Simulation summary

compound, space group, case, theory, remark, result
wurtzite gallium(III) nitride, P63mc, "Au-for-Ga substitution (AuGa), total magnetic moment 3 μB for q = +1 and 2 μB for q = 0", HSE06, -, generalised configuration coordinate offset ΔQ between the +1 and 0 charge states 2.65 amu^½ Å; largest single-atom relaxation between charge states +1 and 0 0.16 angstrom
diamond cubic elemental silicon, -, "Co on a lattice site (CoSi), total magnetic moment 2 μB for q = -1 and 3 μB for q = -2", HISS, -, generalised configuration coordinate offset ΔQ between the -1 and -2 charge states 1.21 amu^½ Å; largest single-atom relaxation between charge states -1 and -2 0.06 angstrom
monoclinic hafnium dioxide, P21/c, "S-for-O substitution (SO), at the O site with 3 Hf neighbors (average distance 2.08 Å), spin moment 0 μB in the 0 charge state and 1 μB in the -1 charge state", r²SCAN, one charge would lose its carrier to a band, generalised configuration coordinate offset ΔQ between the 0 and -1 charge states 1.30 amu^½ Å; largest single-atom relaxation between charge states 0 and -1 0.10 angstrom
α-quartz silicon dioxide, -, "Si vacancy (VSi), net spin moment: 0 μB for charge 0, 1 μB for charge -1, metastable defect configuration for charge -1", HISS, one charge is never the lowest (negative U), generalised configuration coordinate offset ΔQ between the 0 and -1 charge states 8.14 amu^½ Å; largest single-atom relaxation between charge states 0 and -1 1.32 angstrom